We ran HSE06 hybrid DFT on near-interfacial O_i defect in an a-Al2O3/a-InGaZn4O7 stack (2.3 Å from interface 2 in a-Al2O3, bonded to 3 Al for q = 0 and to 3 Al for q = -2) (remark: one site in one model; the defect moves or rebonds away from this site) and found that its integrated spin density in charge state -1 is 1 Bohr magnetons, its nearest-neighbor distance of the O atom, to Al, charge state -1 is 1.736 angstrom, its IAO-based partial atomic charge on O at total charge -1 is -0.91 e and its maximum on-site spin moment from Hirshfeld partitioning, on O, charge state -1 is 0.62 Bohr magnetons.

We ran LC-ωPBE-D3(BJ)/SMD//B3LYP-D4 on H3PO4-assisted hydrolysis of the Si–O bond in Si(CH3)(OH)2-OSi(OH)3 (a low-k organosilicate cluster model) in aqueous solution (3 additional explicit water molecules, 1 M etchant, direct pathway without adduct formation) (remark: this method missed its lab check; the change with temperature is unreliable) and found that its lg(k/s⁻¹) per bond from Eyring theory at 80 °C and c(etchant) = 1 mol/L is -1.5 and its lg(k/s⁻¹) per bond from Eyring theory at 160 °C and c(etchant) = 1 mol/L is -1.1.

We ran r2SCAN + SOC + Boltzmann transport with a constant mean free path on D024 HfPt3 [P63/mmc] (r2SCAN structure) (remark: the same calculation in r2SCAN missed its lab check) and found that its 295 K Hall concentration (unsigned, from the mean Hall coefficient) is 0.519 ×10²² cm⁻³ and its Hall-effect mobility at 295 K per nm of carrier mean free path is 1.41 cm²/(V s).

When P substituting for Si at the (211) twin boundary in C11b MoSi2 (substituting for Si 2.0 Å from the boundary plane, one solute atom per 0.85 nm²) is calculated with r2SCAN meta-GGA (remark: not checked against measurements), the E_seg vs. substitutional solute in bulk MoSi2 (E_seg < 0: segregation favored) is -0.02 eV.

We ran r2SCAN+rVV10//rev-vdW-DF2 on cyclo[C(CH3)CH2CH2CH2CH2] adsorbed on Al/Sc-terminated Al3Sc(111) (remark: the same calculation in rev-vdW-DF2 missed its lab check) and found that its reaction energy of formation from gaseous CH4 and gaseous H2 is 4.90 eV.

When the reaction SiH3CH3(g) + H* → SiH2CH3* + H2(g) (exchange with a surface group; the two bonds swap partners) at a surface Ge atom next to Si on H-covered Si(001)-2×1 (2.36 nm² cell) is calculated with r2SCAN+rVV10, the saddle-point distance R(Si···Ge) of the bond formed in the reaction is 3.77 angstrom, the H-H distance at the transition state (a bond that the reaction forms) is 0.80 Å, the TS bond length of the scissile Si-H bond is 2.09 angstrom, the TS bond length of the scissile Ge-H bond is 2.41 angstrom and the lower bound for the imaginary frequency ν‡ at the saddle point is 308 1/cm.

When an F atom (in C5HF6O2, which has no bond to the surface; bonded to C; one of 6 alike) of reacted hexafluoroacetylacetone (enol) (split into C5HF6O2 (with no bond to the surface) and H (on N)) on (0001)-oriented β-Si3N4 with surface concentrations of 6.0 × 10¹⁴ NH2/cm² and 6.0 × 10¹⁴ NH/cm² (adsorbed at an areal density of 0.67/nm²) is calculated with r2SCAN on r2SCAN+rVV10 geometries (remark: other products may be lower), the F Bader charge (ground state) is -0.67 e, the net Bader charge of the core-ionized fluorine atom, core-hole charge included is 0.07 e, the adsorbate's uptake of Bader electrons in response to core ionisation (overstates the charge transfer) is 0.04 and the CLS_max − CLS_min for F 1s over like atoms (initial state) is 0.09 eV.

When the dissociation of adsorbed CHNH into adsorbed CNH and H on Co(0001) is calculated with r2SCAN+rVV10//rev-vdW-DF2 (remark: the same calculation in rev-vdW-DF2 missed its lab check), the forward barrier Ea,fwd, referenced to the adsorbed reactant is 1.09 eV.